DFT results

* monoclinic Hf0.5Zr0.5O2 of space group P21/c doped with Gd (6.25% of cation sites) and Ge (3.12% of cation sites), compensated by vacancies on 1.56% of O sites, zero pressure, one Zr15Hf14Gd2GeO63 SQS: r2SCAN+rVV10 (remark: not checked against measurements) Hill bulk modulus 174 GPa, Hill shear modulus 89 GPa
* polar orthorhombic (Pca21) Hf0.5Zr0.5O2 with Ca on 3.12% of the cation sites and Ta on 6.25% of the cation sites, zero pressure, one Zr15Hf14Ta2CaO64 SQS: r2SCAN (remark: not checked against measurements) Hill bulk modulus 207 GPa, Hill shear modulus 109 GPa
* Y-P co-doped m-Hf0.5Zr0.5O2 (P21/c), 6.25 cat% Y and 6.25 cat% P, zero pressure, one Hf14Zr14Y2P2O64 SQS: r2SCAN+rVV10 (remark: not checked against measurements) Hill bulk modulus 184 GPa, Hill shear modulus 82 GPa
* polar orthorhombic (Pca21) ZrO2 with Sc on 12.5% of the cation sites and W on 6.25% of the cation sites, zero pressure, one Zr26Sc4W2O64 SQS: r2SCAN+rVV10 (remark: not checked against measurements) Hill bulk modulus 186 GPa, Hill shear modulus 101 GPa